initially clean wurtzite ZnO(10-10) surface after adsorption of 11.9 H atoms per nm², 1.34 nm² cell; HSE06//r2SCAN+rVV10; E_vac(modified) − E_vac(unmodified), each relative to the potential deep in the slab: 0.85 eV
4H-SiC(0001) slab with one H atom bonded to each top-layer Si atom, surface Si atom (bonded to 3 C, and to Mo of the adsorbate; level with the adsorbate-free surface's top heavy atom) beside the adsorbed product of the step Si-H* + MoO2Cl2 → Si-MoO2Cl* + HCl, coverage 1.02 per nm²; HSE06 ΔSCF on r2SCAN+rVV10 geometries (remark: its lab check passed, but had no case like this; the product may have lower forms); Si 2p3/2 XPS peak position on a binding-energy scale zeroed at the adsorbate-free surface's vacuum level and calibrated with one measured line: 105.41 eV; silicon 2p3/2 core-electron binding energy shift (ΔCEBE) from the same level in the substrate: -0.23 eV